First-principles data

- pristine Si(001)(2×1), gain peak (mostly the Si-H stretch of SiH bonded to Ge and two Si) in the infrared difference spectrum (after less before, reacting groups only, field normal to the surface, 20 cm-1 line width) of the step Si2H6(g) → Si2H5* + H* (at the two atoms of one dimer (bare Si and bare Ge)), 2.4 nm² per periodic cell: r2SCAN+rVV10 (remark: not checked against measurements; this method's intensities are noisy on Si and Ge, and weak ones by twofold or more; the product may have lower forms) IR band strength gained per cell, quoted for a single line with the same peak height 9.9 km/mol
- (0001)-oriented β-Si3N4 with 6.0 NH2 and 6.0 NH surface species per nm², gain peak (mostly the N-H stretch of hydrogen-bonded NH2 bonded to Hf and Si) in the infrared difference spectrum (after less before, reacting groups only, field normal to the surface, 20 cm-1 line width) of the step N-HfCl3* + NH3 → N-HfCl2(NH2)* + HCl (earlier: HfCl4 binds at N-H and loses Cl as HCl), 1.5 nm² per periodic cell: r2SCAN+rVV10 (remark: not checked against measurements; the product may have lower forms) IR band strength gained per cell, quoted for a single line with the same peak height 19 km/mol